hybrid DFT (HSE06) gives the (10-10) surface plane of Fe2Co2PtNi (space group P-3m1) (10.5 Å thin film) a net magnetic moment of 1.94 μB/atom.
r2SCAN+D3(BJ) predicts that Cu substituting for S (site 1 of 3) in ZrS3 (zirconium trisulphide) (space group P21/m) (1 of 24 replaced) (remark: doubtful) has a net spin moment of the cell of 0.333 μB and a largest spin moment on one atom of 0.032 μB.
r2SCAN+rVV10 predicts that Mn substituting for Au in BaLaAuTe3 (space group Cmcm) (1 of 6 replaced) (remark: doubtful: it includes the strain energy of another functional's geometry) has a substitution energy of 0.09 eV.
DFT (LDA) predicts that a neutral Ir vacancy (site 3 of 3) in Ca2Ir4ZnGe3 (space group P-4m2) (30-atom cell, from the pure elements) (remark: doubtful: it includes the strain energy of another functional's geometry) has a formation energy of 0.97 eV.
MACE-MPA-0 (machine-learned potential) predicts that Ti5Nb5Mo2 (space group C2/m) has a bulk modulus of 143 GPa.
r2SCAN+SOC gives the (110) surface of Ta8Sn (space group I4/mmm) (13.9 Å film) a surface energy of 3.02 J/m2.
r2SCAN+rVV10 gives a neutral Se vacancy (site 3 of 3) in Pt2Se3Te (space group P2/m) (24-atom cell) a mean outward shift of the defect site's first shell of neighbours of 0.116 Å and a largest shift of a host atom of 0.233 Å.
DFT (PBEsol) gives the (100) surface plane of In3BiTe4 (space group I4/mmm) (12.5 Å thin film) (remark: doubtful) a density of states within about 0.2 eV of the Fermi level of 0.458 states/eV per atom.
DFT (r2SCAN) predicts that the (110) surface plane of IrCoGa2 (space group P4/mmm) (4.2 Å thin film) has a work function of 4.83 eV.
r2SCAN+SOC gives the (110) surface of TaAu2Cu (space group P4/mmm) (8.2 Å film) a density of states within about 0.2 eV of the Fermi level of 0.637 states/eV per atom.
DFT (PBEsol) predicts that the (11-20) surface plane of Mn2Fe2Co (space group R3m) (6.1 Å thin film) (remark: doubtful) has a calculated band gap of 0.00 eV.
r2SCAN+SOC gives the (010) surface of Pd5Au (space group C2/m) (8.3 Å film) a work function of 4.65 eV.